DFT results

Crystal  Space group  Case  Functional  Length of lattice vector a [Å]  Unit cell dimension c [Å]  Average bond length at the dopant site (4 nearest neighbors) [Å]  Change in average atomic volume [%]
Si2CGe  P3m1  B substituting for C (site 2 of 2), 12.5% B  PBEsol  3.436  11.86  2.035  1.447